Computed values

WNi₂Si₃ (Pmc2₁) was studied in r2SCAN, where its Bader partial charge averaged over W sites equals 0.26 e, its Bader partial charge averaged over Ni sites equals -0.54 e and its Bader partial charge averaged over Si sites equals 0.27 e.